an extra Mn atom in hydrogenated amorphous silicon carbonitride (SiCN:H) with 39% H, charge 0, mean over cells' lowest sites; r2SCAN+rVV10 on r2SCAN geometries (remark: not checked against measurements; the glass is a bond-switching model; the glass settled further in some cells); solution energy with respect to elemental bulk Mn: 0.94 eV; solution energy (atomic Mn reference): -2.51 eV
an N vacancy with added 2 H near the interface of Si3N4 on the polar faces of GaN, 5.1 Å into the amorphous Si3N4 from interface 1, the Ga face, (0001), of GaN against Si3N4; r2SCAN (remark: one site in one model; includes a wider rearrangement of the stack; its rebonding leaves an atom further out short of a bond; the passivant doesn't stay bonded at the defect; not checked against measurements); E_bind(2 H) referenced to free atoms, positive for binding, q = +3 for both initial and final states: 6.66 eV; E_b relative to 2 isolated H atoms (E_b > 0 if bound), E_F at the valence band maximum of GaN: 6.66 eV